First-principles data

Q: What does r2SCAN+rVV10 give for Mo2O5 (space group P21/c)?
A: The formation enthalpy is -2.1 eV per atom.

Q: What does DFT (r2SCAN) give for Ti2Mn3Al (space group C2/m, No. 12)?
A: The formation enthalpy is -0.2 eV per atom.

Q: What does r2SCAN+rVV10 give for ordered MgTe0.8S0.2 (space group P21, No. 4)?
A: The formation enthalpy is -1.1 eV per atom.

Q: What does r2SCAN+rVV10 give for Na4CdO3 (space group P21/c, No. 14)?
A: The formation enthalpy is -1.4 eV per atom.

Q: What does DFT (r2SCAN) give for ZrTi2Nb (space group P-3m1, No. 164)?
A: The formation enthalpy is 0.1 eV per atom.

Task: estimate the DFT (r2SCAN) result for HfO2 (space group P-3m1, No. 164) (ISPIN = 1).
Answer: formation enthalpy -3.5 eV per atom
Measurements on HfO2 (phase not stated) find a formation enthalpy of -1118 kJ/mol (298 K).

Task: estimate the DFT (r2SCAN) result for Ra3SrSi2O8 (space group P-3m1, No. 164).
Answer: formation enthalpy -3.2 eV per atom

Task: estimate the DFT (r2SCAN) result for high-cristobalite AlPO4.
Answer: formation enthalpy -2.8 eV per atom
When AlPO4 (berlinite, P3121) is measured, the formation enthalpy is -1733.9 kJ/mol (single crystal, 298 K).

Q: What does r2SCAN+rVV10 give for 1T-NbTe2?
A: The formation enthalpy is -0.5 eV per atom.

Task: estimate the DFT (r2SCAN) result for YGe3N3 (space group P6322, No. 182).
Answer: formation enthalpy -0.4 eV per atom

Task: estimate the DFT (r2SCAN) result for Co3B2 (space group Cmmm, No. 65).
Answer: formation enthalpy -0.1 eV per atom

Task: estimate the DFT (r2SCAN) result for TiNb3S6 (space group P6322).
Answer: formation enthalpy -1.5 eV per atom

Task: estimate the r2SCAN+rVV10 result for Sc3Se5 (space group C2/m, No. 12).
Answer: formation enthalpy -1.8 eV per atom

Task: estimate the DFT (r2SCAN) result for MnFeO3 (space group R3, No. 146).
Answer: formation enthalpy -1.9 eV per atom

Task: estimate the HSEsol result for Ag3VO4 (space group P212121, No. 19).
Answer: formation enthalpy -1.1 eV per atom

Task: estimate the r2SCAN+rVV10 result for InGa3As4 (space group P-43m).
Answer: formation enthalpy -0.4 eV per atom

Task: estimate the DFT (r2SCAN) result for Ba3HfSe5 (space group C2/c, No. 15).
Answer: formation enthalpy -2.1 eV per atom

Q: What does r2SCAN+rVV10 give for AsF5 (space group R32, No. 155)?
A: The formation enthalpy is -2.2 eV per atom.

Q: What does r2SCAN+U+rVV10 give for Mo2O2BrCl5 (space group P21)?
A: The formation enthalpy is -1.2 eV per atom.

Task: estimate the DFT (r2SCAN) result for LaCrMoN4 (space group Imm2, No. 44).
Answer: formation enthalpy -0.9 eV per atom

Q: What does DFT (r2SCAN) give for Ni3AlSn (space group P63/mmc, No. 194)?
A: The formation enthalpy is -0.2 eV per atom.

Task: estimate the DFT (r2SCAN) result for CaTa2Ni4 (space group I4/mmm, No. 139).
Answer: formation enthalpy -0.2 eV per atom

Task: estimate the r2SCAN+rVV10 result for Y2MnBBi (space group Cmcm, No. 63).
Answer: formation enthalpy -0.6 eV per atom

Task: estimate the DFT (r2SCAN) result for ScBP2 (space group I-42d, No. 122).
Answer: formation enthalpy -0.6 eV per atom

Q: What does DFT (r2SCAN) give for LiTiO2 (space group Imma, No. 74)?
A: The formation enthalpy is -2.9 eV per atom.

Task: estimate the hybrid DFT (HSE06) result for Cu3In2O6 (space group C2/m, No. 12).
Answer: formation enthalpy -1.0 eV per atom

Q: What does DFT (r2SCAN) give for Ba2SmMgN3 (space group P21, No. 4)?
A: The formation enthalpy is -0.9 eV per atom.

Q: What does r2SCAN+rVV10 give for La2MgS4 (space group I-42d)?
A: The formation enthalpy is -2.2 eV per atom.

Task: estimate the r2SCAN+U+rVV10 result for CoNbF6 (space group R-3, No. 148).
Answer: formation enthalpy -2.9 eV per atom

Q: What does r2SCAN+rVV10 give for AgCu2SbO4 (space group Cc) (no spin)?
A: The formation enthalpy is -0.9 eV per atom.

Q: What does DFT (r2SCAN) give for SrCdAlF7 (space group Pnma)?
A: The formation enthalpy is -3.6 eV per atom.

Task: estimate the DFT (r2SCAN) result for BaTiAs2 (space group Cmce, No. 64).
Answer: formation enthalpy -1.1 eV per atom